{"compound": "(100) Cu1 Ti1 W1 surface", "space_group": "#129", "system": "7.8 Å film", "method": "r²SCAN+D3(BJ)", "DOS within ~0.2 eV of E_F [states/eV per atom]": 0.888}